orthorhombic LaPdZn2Ga (Imm2, #44); r2SCAN meta-GGA; formation energy: -0.60 eV atom⁻¹
monoclinic Ca3AuZn (C2/m, #12); r2SCAN meta-GGA; formation energy: -0.43 eV atom⁻¹
Sc6NiSi2 (P-62m); r2SCAN meta-GGA; formation energy: -0.54 eV atom⁻¹
tetragonal BaSr2Zn (P4mm, #99); r2SCAN meta-GGA; formation energy: -0.09 eV atom⁻¹
AgScF4 (P21/c); r2SCAN meta-GGA; formation energy: -3.21 eV atom⁻¹
monoclinic Pd6PtAu (C2/m, #12); r2SCAN meta-GGA; formation energy: -0.03 eV atom⁻¹
Y3CoAl3Si2 (P-62m); r2SCAN meta-GGA; formation energy: -0.72 eV atom⁻¹
tetragonal ScAsSe (I4/mmm, #139); r2SCAN meta-GGA; formation energy: -1.36 eV atom⁻¹
La2CdRhO6 (P21/c); r2SCAN meta-GGA; formation energy: -2.41 eV atom⁻¹
tetragonal SrMg9Au2 (I4_1/amd, #141); r2SCAN meta-GGA; formation energy: -0.31 eV atom⁻¹
tetragonal Y2AuZn4Al3 (P-4m2, #115); r2SCAN meta-GGA; formation energy: -0.46 eV atom⁻¹
monoclinic Ag3TcCl7 (Cm, #8); r²SCAN+rVV10; formation energy: -0.80 eV atom⁻¹
monoclinic Na2AcIrO6 (P2_1/c, #14); r2SCAN meta-GGA; formation energy: -1.74 eV atom⁻¹
orthorhombic Hf3PdPt2In2Al (Amm2, #38); r2SCAN meta-GGA; formation energy: -0.87 eV atom⁻¹
cubic TiNbMoAl (F-43m, #216); r2SCAN meta-GGA; formation energy: -0.28 eV atom⁻¹
hexagonal Ti6GeSi2 (P-62m, #189); r2SCAN meta-GGA; formation energy: -0.68 eV atom⁻¹
tetragonal PuIn2Bi (P4/mmm, #123); r²SCAN+rVV10; formation energy: -0.45 eV atom⁻¹
tetragonal NiRh5Zn2B2 (P4/mbm, #127); r2SCAN meta-GGA; formation energy: -0.32 eV atom⁻¹
monoclinic C3HAg2N3O3 (C2/c, #15); r²SCAN+rVV10; formation energy: -0.52 eV atom⁻¹
PbGdAgSe3 (P21/m); r²SCAN+rVV10; formation energy: -1.12 eV atom⁻¹
rhombohedral LaMgAu4In2 (R-3m, #166); r2SCAN meta-GGA; formation energy: -0.61 eV atom⁻¹
monoclinic NaTiBr4 (P2/m, #10); r²SCAN+U+rVV10; formation energy: -1.54 eV atom⁻¹
Ba3AsOCl (P21/m); r²SCAN+rVV10; formation energy: -2.24 eV atom⁻¹
Os2OCl8 (C2/m); r²SCAN+rVV10; formation energy: -0.71 eV atom⁻¹
trigonal Sc4CNS2 (P-3m1, #164); r2SCAN meta-GGA; formation energy: -1.83 eV atom⁻¹
rhombohedral Rb3Sc3US8 (R-3m, #166); r²SCAN+rVV10; formation energy: -1.98 eV atom⁻¹
tetragonal La2Pd4SnGe3 (P-4m2, #115); r2SCAN meta-GGA; formation energy: -0.86 eV atom⁻¹
orthorhombic La6ZnGa5 (Immm, #71); r2SCAN meta-GGA; formation energy: -0.58 eV atom⁻¹
RbAgZnCl4 (P21/m); r²SCAN+rVV10; formation energy: -1.48 eV atom⁻¹
monoclinic MnSbSe2 (P2_1/m, #11); r²SCAN+rVV10; formation energy: -0.50 eV atom⁻¹
Ca2LaS3 (Immm); r2SCAN meta-GGA; formation energy: -2.39 eV atom⁻¹
monoclinic C11H16O2 (P2_1, #4); r²SCAN+rVV10; formation energy: -0.23 eV atom⁻¹